Simulation summary

The recoil ejection of GeF from the surface of clean Ge(100)-p(2×2) buckled-dimer surface after addition of 12.5 F atoms per nm² (Ge at z_top − 1.73 Å (z_top = highest atom), GeF kicked as one unit along the outward normal, bonded to the surface via 2 Ge-Ge and 2 Ge-F, A = 1.28 nm², T = 0 K) was studied in r2SCAN (remark: Bader's method divides the host's own bonds unreliably), where its Bader charge of the kicked Ge (before the kick) equals 1.31 e and its mean Bader charge of the Ge bonded to it (before the kick) equals 0.05 e.